GaO3Sc (space group No. 12) by SevenNet-0 (machine-learned potential) => Debye temperature derived from elastic moduli 529.8 K